Task: estimate the PET-MAD-S 1.6 (machine-learned potential) result for SrNiS3 (P63/mmc).
Answer: minimum optical phonon frequency ω_min at the Γ point (imaginary modes negative) 13.33 1/cm

Task: estimate the EAM (force field) result for Ta2TiW8 (C2/m).
Answer: minimum optical phonon frequency ω_min at the Γ point (imaginary modes negative) 95.43 1/cm

Task: estimate the DFT (r2SCAN) result for PuRu (Pm-3m) (+2.4% uniaxial strain along [110]) (remark: doubtful).
Answer: minimum optical phonon frequency ω_min at the Γ point (imaginary modes negative) 123.8 1/cm

Q: What does PET-OMat-S (machine-learned potential) give for Ca3Si10Sr3 (C2)?
A: The minimum optical phonon frequency ω_min at the Γ point (imaginary modes negative) is 72.02 1/cm.

Q: What does r2SCAN+D3(BJ) give for C18H10Te4 (P-1) (at 1.5 GPa)?
A: The minimum optical phonon frequency ω_min at the Γ point (imaginary modes negative) is 38.17 1/cm.

Task: estimate the MACE-MPA-0 (machine-learned potential) result for GdIn2MgPd4 (R-3m).
Answer: minimum optical phonon frequency ω_min at the Γ point (imaginary modes negative) 57.64 1/cm

Q: What does hybrid DFT (HSE06) give for RuPtNiAl (F-43m)?
A: The minimum optical phonon frequency ω_min at the Γ point (imaginary modes negative) is 100.8 1/cm.

Q: What does PET-OMAD-S (machine-learned potential) give for Ag2Bi2CaLi2 (R-3m)?
A: The minimum optical phonon frequency ω_min at the Γ point (imaginary modes negative) is 36.80 1/cm.

Q: What does PET-MAD-S 1.6 (machine-learned potential) give for L12 titanium trialuminide (Pm-3m) (-2% uniaxial strain along [110])?
A: The minimum optical phonon frequency ω_min at the Γ point (imaginary modes negative) is 274.9 1/cm.

Q: What does PBEsol+U give for F6In2MnZn (Fm-3m)?
A: The minimum optical phonon frequency ω_min at the Γ point (imaginary modes negative) is -32.96 1/cm.

Q: What does PET-MAD-S 1.6 (machine-learned potential) give for PbMo6C3Ge4 (R3m)?
A: The minimum optical phonon frequency ω_min at the Γ point (imaginary modes negative) is -46.68 1/cm.

Q: What does DFT (PBEsol) give for CoGa2Ti (Cmcm)?
A: The minimum optical phonon frequency ω_min at the Γ point (imaginary modes negative) is 108.9 1/cm.

Task: estimate the SevenNet-0 (machine-learned potential) result for Ca4I2PbSe (P2/m) (remark: doubtful: it relaxed to a cell whose proportions differ from the given one's by over 8%).
Answer: minimum optical phonon frequency ω_min at the Γ point (imaginary modes negative) 28.46 1/cm

Q: What does DFT (PBEsol) give for Al4Cu2Ir (Cmmm)?
A: The minimum optical phonon frequency ω_min at the Γ point (imaginary modes negative) is 98.86 1/cm.

Q: What does SevenNet-0 (machine-learned potential) give for AlCoFeGaNi2Zr2 (Pmm2)?
A: The minimum optical phonon frequency ω_min at the Γ point (imaginary modes negative) is 24.67 1/cm.

Task: estimate the DFT (PBEsol) result for ClF3H2Li6 (Cm).
Answer: minimum optical phonon frequency ω_min at the Γ point (imaginary modes negative) 94.23 1/cm, mean electronic dielectric constant ε∞ 2.802 and n_avg (long-wavelength limit, mean over directions) 1.674